Simulation summary

When the decomposition of surface-bound C₂H₆ to 2 surface-bound CH₃ fragments on the Mo(321) facet is calculated with rev-vdW-DF2 (remark: this method missed its lab check), the activation barrier from the adsorbed reactant is 1.55 eV and the energy of the transition state relative to the gas-phase reactant is 1.18 eV.